crystal, space group, theory, result
KMnUS3, Cmcm, r2SCAN meta-GGA, Mn quadrupolar coupling constant C_Q (absolute value) 38.7 MHz; highest Mn NQR frequency 11.6 MHz
BaMnS₆Si₂, C2/c, r2SCAN meta-GGA, Mn quadrupolar coupling constant C_Q (absolute value) 20.4 MHz; highest Mn NQR frequency 6.10 MHz; principal component of the electric field gradient at the silicon site -3.76 ×10²¹ V/m²; η_Q(Si) 0.55
Sr₂CuO₂Cl₂ (SCOC), I4/mmm, r2SCAN+U, Cu quadrupolar coupling constant C_Q (absolute value) 52.6 MHz; highest Cu NQR frequency 26.3 MHz; principal component of the electric field gradient at the oxygen site 10.4 ×10²¹ V/m²; η_Q(O) 0.31; O quadrupolar coupling constant C_Q (absolute value) 6.45 MHz; highest O NQR frequency 1.90 MHz
MgNSr, Cmcm, r2SCAN+rVV10, Mg quadrupolar coupling constant C_Q (absolute value) 8.74 MHz; highest Mg NQR frequency 2.38 MHz; principal component of the electric field gradient at the nitrogen site 2.25 ×10²¹ V/m²; η_Q(N) 0.49; N quadrupolar coupling constant C_Q (absolute value) 1.11 MHz; highest N NQR frequency 0.971 MHz
F₅HfKORb₂, I4mm, r2SCAN meta-GGA, K quadrupolar coupling constant C_Q (absolute value) 1.65 MHz; highest K NQR frequency 0.823 MHz; principal component of the electric field gradient at the hafnium site -23.9 ×10²¹ V/m²; η_Q(Hf) 0.00; Hf quadrupolar coupling constant C_Q (absolute value) 1949 MHz; highest Hf NQR frequency 418 MHz
Ni2PdZn8, C2/m, r2SCAN meta-GGA, Pd quadrupolar coupling constant C_Q (absolute value) 34.4 MHz; highest Pd NQR frequency 10.1 MHz
MgRhPd2B, P4/mmm, r2SCAN meta-GGA, B quadrupolar coupling constant C_Q (absolute value) 0.371 MHz; highest B NQR frequency 0.185 MHz
PdPtSb, Pnma, r2SCAN meta-GGA, Sb quadrupolar coupling constant C_Q (absolute value) 229 MHz; highest Sb NQR frequency 68.3 MHz
Hf₂K₂S₅, C2/c, r2SCAN+rVV10, Hf quadrupolar coupling constant C_Q (absolute value) 1404 MHz; highest Hf NQR frequency 297 MHz
AlNbZr, I4/mmm, r2SCAN meta-GGA, Nb quadrupolar coupling constant C_Q (absolute value) 76.3 MHz; highest Nb NQR frequency 11.6 MHz; principal component of the electric field gradient at the aluminum site -1.41 ×10²¹ V/m²; η_Q(Al) 0.00; Al quadrupolar coupling constant C_Q (absolute value) 4.98 MHz; highest Al NQR frequency 1.49 MHz
CrNiTe₂, P2₁/c, r2SCAN+rVV10, Cr quadrupolar coupling constant C_Q (absolute value) 4.54 MHz; highest Cr NQR frequency 2.36 MHz
OPS₃Tl₃, P6₃, r2SCAN+rVV10, O quadrupolar coupling constant C_Q (absolute value) 5.05 MHz; highest O NQR frequency 1.52 MHz; principal component of the electric field gradient at the sulfur site 15.2 ×10²¹ V/m²; η_Q(S) 0.14; S quadrupolar coupling constant C_Q (absolute value) 25.5 MHz; highest S NQR frequency 12.8 MHz
CuGa₂SiSr, Imm2, r2SCAN meta-GGA, Cu quadrupolar coupling constant C_Q (absolute value) 14.8 MHz; highest Cu NQR frequency 7.70 MHz; principal component of the electric field gradient at the silicon site -1.95 ×10²¹ V/m²; η_Q(Si) 0.08
C₈H₇Br₂NO, P2₁/c, r2SCAN+rVV10, N quadrupolar coupling constant C_Q (absolute value) 3.40 MHz; highest N NQR frequency 2.94 MHz
As₃La₂MgRh₄, P4̄m2, r2SCAN meta-GGA, Mg quadrupolar coupling constant C_Q (absolute value) 1.16 MHz; highest Mg NQR frequency 0.349 MHz
BaCa₂Ga₂Ge₂, Immm, r2SCAN meta-GGA, Ca quadrupolar coupling constant C_Q (absolute value) 0.675 MHz; highest Ca NQR frequency 0.144 MHz; principal component of the electric field gradient at the gallium site -0.78 ×10²¹ V/m²; η_Q(Ga) 0.20; Ga quadrupolar coupling constant C_Q (absolute value) 3.22 MHz; highest Ga NQR frequency 1.62 MHz
C₆H₃ONCl₄, P1̄, r2SCAN+rVV10, N quadrupolar coupling constant C_Q (absolute value) 2.03 MHz; highest N NQR frequency 1.80 MHz
K₃S₃SbSe, R3c, r2SCAN+rVV10, Sb quadrupolar coupling constant C_Q (absolute value) 8.25 MHz; highest Sb NQR frequency 2.47 MHz; principal component of the electric field gradient at the selenium site 47.3 ×10²¹ V/m²; η_Q(Se) 0.00; principal component of the electric field gradient at the sulfur site 19.8 ×10²¹ V/m²; η_Q(S) 0.05
F₈GdLiU, I4̄, r2SCAN+U, Gd quadrupolar coupling constant C_Q (absolute value) 53.6 MHz; highest Gd NQR frequency 26.9 MHz
Ru₂Ta₆Ti, C2/m, r2SCAN meta-GGA, Ru quadrupolar coupling constant C_Q (absolute value) 66.8 MHz; highest Ru NQR frequency 19.9 MHz
BaZnFe6O11, R-3m, r2SCAN+U, Zn quadrupolar coupling constant C_Q (absolute value) 4.50 MHz; highest Zn NQR frequency 1.35 MHz
BaCaMoO₆Sr, F4̄3m, r2SCAN meta-GGA, O quadrupolar coupling constant C_Q (absolute value) 0.607 MHz; highest O NQR frequency 0.171 MHz
CLaNi, P1̄, r2SCAN meta-GGA, Ni quadrupolar coupling constant C_Q (absolute value) 42.6 MHz; highest Ni NQR frequency 23.9 MHz; principal component of the electric field gradient at the carbon site -3.70 ×10²¹ V/m²; η_Q(C) 0.50
AlPdZr, Cmcm, r2SCAN meta-GGA, Pd quadrupolar coupling constant C_Q (absolute value) 107 MHz; highest Pd NQR frequency 32.0 MHz; principal component of the electric field gradient at the aluminum site -1.02 ×10²¹ V/m²; η_Q(Al) 0.74; Al quadrupolar coupling constant C_Q (absolute value) 3.63 MHz; highest Al NQR frequency 1.00 MHz
BiGd₆O₁₂, R3̄, r2SCAN meta-GGA, Bi quadrupolar coupling constant C_Q (absolute value) 191 MHz; highest Bi NQR frequency 31.8 MHz
SrPtSb-type AsBaPt, -, r2SCAN+rVV10, As quadrupolar coupling constant C_Q (absolute value) 95.4 MHz; highest As NQR frequency 47.7 MHz
Cu₂O₆OsZn, C2/c, r2SCAN+U, Zn quadrupolar coupling constant C_Q (absolute value) 14.9 MHz; highest Zn NQR frequency 4.25 MHz
YZnGe, P63/mmc, r2SCAN meta-GGA, Ge quadrupolar coupling constant C_Q (absolute value) 12.6 MHz; highest Ge NQR frequency 2.10 MHz
KMnGa2(PO4)3·2H2O, C2/c, r2SCAN+U, Mn quadrupolar coupling constant C_Q (absolute value) 27.2 MHz; highest Mn NQR frequency 8.04 MHz; principal component of the electric field gradient at the gallium site -1.86 ×10²¹ V/m²; η_Q(Ga) 0.48; Ga quadrupolar coupling constant C_Q (absolute value) 7.68 MHz; highest Ga NQR frequency 3.99 MHz
AsCaGa, Pnma, r2SCAN meta-GGA, Ga quadrupolar coupling constant C_Q (absolute value) 30.8 MHz; highest Ga NQR frequency 16.9 MHz; principal component of the electric field gradient at the arsenic site 17.4 ×10²¹ V/m²; η_Q(As) 0.41; As quadrupolar coupling constant C_Q (absolute value) 131 MHz; highest As NQR frequency 67.2 MHz
SrCaNiGa, R3m, r2SCAN+rVV10, Ca quadrupolar coupling constant C_Q (absolute value) 0.222 MHz; highest Ca NQR frequency 0.048 MHz; principal component of the electric field gradient at the nickel site 2.72 ×10²¹ V/m²; η_Q(Ni) 0.00; Ni quadrupolar coupling constant C_Q (absolute value) 10.7 MHz; highest Ni NQR frequency 5.33 MHz
K₂Li₂Se₄Ti, I4̄2m, r2SCAN+rVV10, Li quadrupolar coupling constant C_Q (absolute value) 0.060 MHz; highest Li NQR frequency 0.032 MHz; principal component of the electric field gradient at the titanium site 0.53 ×10²¹ V/m²; η_Q(Ti) 0.00; Ti quadrupolar coupling constant C_Q (absolute value) 3.18 MHz; highest Ti NQR frequency 0.681 MHz